First-principles data

monoclinic NiAuSn6Bi2 intermetallic (space group #5) by r2SCAN+rVV10 => electronic DOS in a window of about ±0.2 eV centered on the Fermi energy 0.428 states/eV per atom
NiAs-type PtSb (space group #194) by DFT-PBE => electronic DOS in a window of about ±0.2 eV centered on the Fermi energy 0.477 states/eV per atom, Fermi velocity averaged over the Fermi surface 7.470 10⁵ m/s, Drude ħω_p (rms average over x, y and z) 6.403 eV, intraband plasma frequency ω_p (E ∥ ab) 6.521 eV, ω_p ∥ c 6.159 eV, ρ_0λ averaged over transport directions 10.57 10⁻¹⁶ Ω m²
cubic PdAu2Sn intermetallic (space group #225) by DFT (LDA) => electronic DOS in a window of about ±0.2 eV centered on the Fermi energy 0.498 states/eV per atom, Fermi velocity averaged over the Fermi surface 7.034 10⁵ m/s
PdNiSi2 (space group Pmc21) by DFT (r2SCAN) => electronic DOS in a window of about ±0.2 eV centered on the Fermi energy 0.259 states/eV per atom
trigonal WZrS3Se (space group #156), at 4 GPa by MS2 => electronic DOS in a window of about ±0.2 eV centered on the Fermi energy 0.265 states/eV per atom
orthorhombic Ag3Sb (silver antimonide) (space group #25), +1.5% biaxial strain parallel to (001) by DFT-PBE => electronic DOS in a window of about ±0.2 eV centered on the Fermi energy 0.302 states/eV per atom, Fermi velocity averaged over the Fermi surface 9.256 10⁵ m/s
rhombohedral SnSiGe2 (space group #160), +2% (10-10) biaxial strain, out-of-plane dimension fixed by DFT-PBEsol => electronic DOS in a window of about ±0.2 eV centered on the Fermi energy 0.062 states/eV per atom, strain energy per atom 8.831 meV atom⁻¹, average in-plane stress (tensile positive) 2.815 GPa
Mn6SnGeC2 (space group P4/mmm), -4.5% biaxial strain in the (001) plane by DFT-PBEsol => electronic DOS in a window of about ±0.2 eV centered on the Fermi energy 0.684 states/eV per atom, spin polarization around the Fermi energy -35.61 %, maximum local spin moment 1.101 μB, strain energy per atom 88.98 meV atom⁻¹, average in-plane stress (tensile positive) -31.81 GPa
monoclinic C2GeSi5 (space group #8) by LAK => electronic DOS in a window of about ±0.2 eV centered on the Fermi energy 0.169 states/eV per atom
trigonal Ag2Sn3 intermetallic (space group #164) by LAK => electronic DOS in a window of about ±0.2 eV centered on the Fermi energy 0.424 states/eV per atom
Sn3S4Se2, nanosheet, lattice parameters set to Mo3S4Se2 values by DFT-PBE (remark: doubtful) => electronic DOS in a window of about ±0.2 eV centered on the Fermi energy 0.377 states/eV per atom
Ru3Pd2Ge2Si3 (space group Cmmm) by TPSS (remark: doubtful) => electronic DOS in a window of about ±0.2 eV centered on the Fermi energy 0.304 states/eV per atom